We ran r2SCAN on Hf4InSnB2 [P-6m2, #187] and found that its reflectance at 450 nm is 43 %, its reflectance at 550 nm is 45 %, its reflectance at 633 nm is 49 % and its reflectance at 650 nm is 50 %.
When Fe7Ir [I4/mmm, #139] is calculated with r2SCAN, the ε_1 at 633 nm is -3.4 and the absorptive part ε_2 of the complex permittivity for 633 nm light is 22.
We ran r2SCAN on Pd7InTe2 [I4/mmm, #139] and found that its theoretical electronic band gap E_g with SOC included is 0.00 eV.
We ran r2SCAN+rVV10 on Pd4AuTe8 [R-3m, #166] and found that its Pd 4d orbital occupancy per atom is 9.1, its barycentre of the filled part of the Pd 4d band referenced to the Fermi energy is -3.87 eV, its Au 5d orbital occupancy per atom is 9.6, its barycentre of the filled part of the Au 5d band referenced to the Fermi energy is -4.64 eV, its Te 5s orbital occupancy per atom is 1.9 and its barycentre of the filled part of the Te 5s band referenced to the Fermi energy is -11.63 eV.
When Y-123 (yttrium barium cuprate) is calculated with r2SCAN, the CIE L* is 51, the CIE a* is 4, the yellowness (b*) is 1 and the chroma (C*_ab) is 5.
We ran r2SCAN on Ca2AgGa6Sn [P-4m2, #115] and found that its D(E_F) with spin-orbit interaction is 0.21 per eV per atom.
When Ti5AuAl2 [I4/mmm, #139] is calculated with r2SCAN, the Ti 3d orbital occupancy per atom is 2.9, the barycentre of the filled part of the Ti 3d band referenced to the Fermi energy is -1.39 eV, the Au 5d orbital occupancy per atom is 9.5, the barycentre of the filled part of the Au 5d band referenced to the Fermi energy is -5.31 eV, the Al 3p orbital occupancy per atom is 2.5 and the barycentre of the filled part of the Al 3p band referenced to the Fermi energy is -3.10 eV.
When Ca2(O2)F2 [C2/m, #12] is calculated with r2SCAN, the elastic constant C44 is 57.7 GPa, the elastic constant C55 is 44.7 GPa, the elastic constant C66 is 43.8 GPa, the elastic constant C15 is 1.5 GPa, the elastic constant C25 is 1.6 GPa and the elastic constant C35 is 9.4 GPa.
When Na3PaSe4 [Cmmm, #65] is calculated with r2SCAN+rVV10 shifted to the HSE06 gap, the static index of refraction (electronic only) is 2.36, the optical dielectric constant is 5.57, the RI at 589 nm is 2.60, the Δn (long-wavelength limit) is 0.264, the refractive-index anisotropy at 589 nm is 0.355 and the direct optical absorption onset E_onset at 1 μm⁻¹ is 2.48 eV.
When MnAm2SbO7 [Imma] is calculated with r2SCAN+U, the ΔH_f is -2.60 eV/atom.
We ran r2SCAN on SrRh2Si2 [I4/mmm, #139] and found that its average QTAIM charge of Sr is 1.39 e, its average QTAIM charge of Rh is -0.99 e and its average QTAIM charge of Si is 0.29 e.
When Eu5O4(SeO3)2I3 [C2/m, #12] is calculated with r2SCAN, the average Bader volume of Eu is 16.1 Å^3, the average Bader volume of Se is 15.9 Å^3, the average Bader volume of I is 44.9 Å^3 and the average Bader volume of O is 13.8 Å^3.
We ran r2SCAN on Sr2Pt7ZnP3 [I-4m2, #119] and found that its D(E_F) with spin-orbit interaction is 0.38 per eV per atom.
When MgAg2Au2 [C2/m, #12] is calculated with r2SCAN, the ε_1 at 633 nm is -17 and the absorptive part ε_2 of the complex permittivity for 633 nm light is 5.8.
When chromium dichloride (CrCl2) [Pnnm, #58] is calculated with r2SCAN+U, the elastic constant C11 is 22.7 GPa, the elastic constant C12 is 10.8 GPa, the elastic constant C13 is 11.0 GPa, the elastic constant C22 is 26.0 GPa, the elastic constant C23 is 16.1 GPa and the elastic constant C33 is 93.6 GPa.
When ruthenium-99 Mössbauer spectra of Sr6RuIr2O12 [C2/m, #12] is calculated with r2SCAN, the Ru isomer shift relative to Ru metal is -0.25 mm/s, the Ru quadrupole coupling constant is -0.29 mm/s, the zz component of the Ru electric-field-gradient tensor in its principal axis system is -3.76 ×10²¹ V/m² and the asymmetry parameter of the electric field gradient at Ru is 0.01.
When La2Zn3Ga5 [P-4m2, #115] is calculated with r2SCAN, the N(E_F) is 0.28 per eV per atom.
When Cs3BaPb2Cl9 [P-3m1, #164] is calculated with r2SCAN+rVV10, the E_hull is 64 meV/atom, the atomisation energy per atom is 3.58 eV/atom, the D_calc is 3.70 g/cc and the formation energy with SOC is -2.038 eV/atom.
When Ba2Sr2Au [P4/mmm, #123] is calculated with r2SCAN, the D(E_F) with spin-orbit interaction is 0.83 per eV per atom.
When ZnGa2Te2S2 [C2, #5] is calculated with r2SCAN+rVV10, the band-gap shift per unit pressure is 4.3 meV/GPa, the theoretical band gap volume deformation potential is -0.19 eV, the theoretical direct-gap volume deformation potential a_V is -1.35 eV and the incompressibility K is 44.3 GPa.
We ran r2SCAN on CeCd2 [P6/mmm, #191] and found that its μ_0M is 0.22 T and its spin polarization of the density of states at the Fermi level is 32 %.
We ran r2SCAN on Ba2Pd6AlAs [R-3m, #166] and found that its C_abs/V of a small sphere in water (400–700 nm) is 19 μm²/μm³ and its C_abs/V of a small sphere in water (700–1350 nm) is 4.9 μm²/μm³.
When SrFeAgP [P4/nmm, #129] is calculated with r2SCAN (remark: metallic, and in good metals electrons carry most of the heat), the Pugh ratio (K/G) is 2.24, the longitudinal speed of sound is 4.05 km/s, the shear wave velocity is 2.14 km/s, the Debye velocity is 2.39 km/s, the θ_Debye is 259 K and the minimum phonon thermal conductivity is 0.61 W m⁻¹ K⁻¹.
We ran r2SCAN on Ca3Zn9Si2 [Immm, #71] and found that its CIE L* is 83, its CIE a* is 0.00, its yellowness (b*) is 2 and its chroma (C*_ab) is 2.